Computed values

Task: estimate the r²SCAN+rVV10 result for NbTiRb2Se4 [No. 156] (remark: the magnetic order is undecided).
Answer: magnetic moment 0.1 μB/atom

Q: What does r²SCAN+rVV10 give for PO2 [Cmce]?
A: The formation energy is -1.9 eV/atom.